{"formula": "LaIrSi2", "sg": "Cmcm", "xc": "DFT (r2SCAN)", "E_f [eV per atom]": -1.01}
{"formula": "PbCuI3", "sg": "R3m", "xc": "r2SCAN+rVV10", "E_f [eV per atom]": -0.47}
{"formula": "Sr2NiFeO6", "sg": "Fm-3m", "xc": "r2SCAN+U", "E_f [eV per atom]": -1.99}
{"formula": "TiVN2", "sg": "R-3m", "xc": "DFT (r2SCAN)", "E_f [eV per atom]": -1.62}
{"formula": "Tl2Sn3O7", "sg": "P-1", "xc": "DFT (r2SCAN)", "E_f [eV per atom]": -1.52}
{"formula": "Tl2OBr2Cl2", "sg": "I4/mmm", "xc": "r2SCAN+rVV10", "E_f [eV per atom]": -0.56}
{"formula": "RhSn2", "sg": "Cmce", "xc": "DFT (r2SCAN)", "E_f [eV per atom]": -0.40}
{"formula": "RbAuTe", "sg": "P63/mmc", "xc": "DFT-PBE", "E_f [eV per atom]": -0.68}